Calculated properties

According to rev-vdW-DF2, Mo(cyclo[CCHCHCHCHCH]) adsorbed on Mo(321) precovered with 7.2 C per nm² (1.11 nm² cell) (remark: the surface itself rearranges; the layer rearranges into a higher form than its reference, and a lower one may exist) has a maximum Mo–C bond distance in the adsorbate of 2.64 Å.